Within r²SCAN, Hf5ZrCN5 (space group Cm) (-0.8% uniaxial strain along [001]) is found to have a volume per atom of 11.8 Å³/atom.
Within GGA-PBE, SrAl$_{2}$ZrO$_{6}$ (space group No. 121) is found to have a volume per atom of 10.4 Å³/atom.
MgCd$_{2}$MnS$_{4}$ (space group No. 6) (+3.6% shear strain between [100] and [001]) was studied in GGA-PBEsol, where its maximum site-projected spin moment equals 4.236 Bohr magnetons, its strain energy equals 1.376 meV atom⁻¹ and its τ$_{shear}$ equals 0.526 GPa.
Pb$_{2}$BiTaO$_{6}$ (space group No. 53) was studied in vdW-DF-C09, where its enthalpy of formation equals -1.86 eV per atom.